Calculated properties

Task: estimate the B3LYP-D4/C-PCM with 12 explicit outer waters result for [Ce(C2H3O2)2(OH)(H2O)3] in water (dodecahedral, doublet, ligand bound by 4 carboxyl O; ligand, in any protonation state: acetate).
Answer: mean coordination bond length ⟨Ce–O(carboxyl)⟩ 2.626 Å, mean Ce–O(hydroxido) bond length 2.360 Å, average cerium–water bond length 2.562 Å, count of donated hydrogen bonds to outer-sphere water 7 and number of solute–outer water hydrogen bonds with the solute as acceptor 8